Calculated properties

formula	space group	method	onset of interband transitions [eV]	solar energy absorption of an opaque layer [%]	light transmittance τv of a 10 nm layer [%]	width of the photon-energy range with hyperbolic dispersion [eV]	mean imaginary dielectric constant ε₂ due to interband transitions at wavelengths of 800 to 2500 nm
SrSb	No. 189	r²SCAN+rVV10	1.29	64	46	0.00	1.8